DFT results

1. SrLa2MnO6 (space group Pc): r²SCAN+U largest atomic moment 2.67 μB, magnetisation 0.00 T, lead of parallel spins over the best other order -2 meV per magnetic atom